Calculated properties

P63/mmc Hf2S(0001) on P312 SrGeTeO6(0001) by r2SCAN+rVV10 (remark: this method failed a lab check: work of separation) => work of separation W_sep 0.404 J m-2
Fm-3m PbS(100) on Cmcm CaSO4(010) by r2SCAN+rVV10 => work of separation W_sep 0.251 J m-2, minimum distance across the interface d_min 2.91 Å, interface dipole potential 0.0429 eV
Pr2O2Te(101)/SnO2(110) interface by r2SCAN+rVV10 => work of separation W_sep 1.03 J m-2, minimum distance across the interface d_min 2.39 Å, interface dipole potential -2.43 eV
CdF2(110)/Sc2Se3(001) interface by r2SCAN+rVV10 => work of separation W_sep 1.25 J m-2, minimum distance across the interface d_min 2.05 Å, interface dipole potential -1.31 eV